First-principles data

Formula; Space group; Case; Method; Remark; Result
Sc₂Au₂Zn₃; -; thin film exposing the (100) face, roughly 9 angstroms thick, using the ordered phase's crystallographic axes, outermost gold atoms replaced by copper; HISS; -; DOS within ~0.2 eV of E_F 0.463 states/eV per atom
AgHg₂InS₄; Cm; (010) facet, 10.3 Å thick film; LDA; doubtful: it includes the strain energy of another functional's geometry; E_surf 0.4 J/m^2
La₃RhPt₂In₃; P6̄2m; (101̄0) facet, 19.9 Å thick film; MACE-MPA-0 (machine-learned potential); -; E_surf 0.9 J/m^2
Sc₂Pd₂Pb; P4/mbm; -; SevenNet-0 (machine-learned potential); -; volume 20 Å³/atom
hP12-WB₂; P6₃/mmc; Au atom occupying a W lattice site (Au_W), dopant: Au, 25%; r2SCAN; -; DOS within ~0.4 eV of E_F 0.256 states/eV per atom
Au₂AgInSb; P3m1; (112̄0) facet, 6.4 Å thick film; HSE06; doubtful; DOS within ~0.2 eV of E_F 0.302 states/eV per atom
CsVSSe₂; P1̄; (010) facet, 19.7 Å thick film; r2SCAN+rVV10; -; E_vac − E_CBM 2.9 eV
MgHfZrPd; P4mm; (110) facet, 13.8 Å thick film; r2SCAN; -; DOS within ~0.2 eV of E_F 0.762 states/eV per atom
Al₂NP; Pmn2₁; -; PBEsol; doubtful: the gap is so narrow that the bands may be crossed or inverted; theoretical electronic band gap 0.1 eV
Sr₂AgGa₃Ge₄; C222; Sb atom occupying a Ge lattice site (Sb_Ge) (site 1 of 3), 1 out of 12; r2SCAN; -; DOS within ~0.4 eV of E_F 0.289 states/eV per atom
Al₄PN₃; Pm3̄m; -; r2SCAN; -; electron band mass 0.28 m₀
Pt₃Sn₂; Pnma; (110) facet, 8.9 Å thick film; HISS; doubtful: it includes the strain energy of another functional's geometry; E_surf 1.3 J/m^2
PtNiZn3; C2/c; (001) surface, 8.6 Å film; HSE06; -; DOS within ~0.2 eV of E_F 0.288 states/eV per atom
Rh₅Zn; -; thin film exposing the (101) face, thickness ≈ 10 Å, indexed as {331} in the underlying cubic cell, Co substituted for the outermost Rh; PBEsol; -; "DOS within ~0.2 eV of E_F 1.366 states/eV per atom; spin polarization around the Fermi energy -11.88 %; highest spin moment of any atom 1.959 μB"
LiUN₂; I4₁/amd; (001) facet, 11.0 Å thick film; PBEsol+SOC; -; "DOS within ~0.2 eV of E_F 0.945 states/eV per atom; highest spin moment of any atom 0.893 μB; maximum on-site orbital magnetic moment (absolute value) 1.701 μB"
La₆CN₂; P1̄; (110) facet, 9.2 Å thick film; r2SCAN; -; DOS within ~0.2 eV of E_F 0.907 states/eV per atom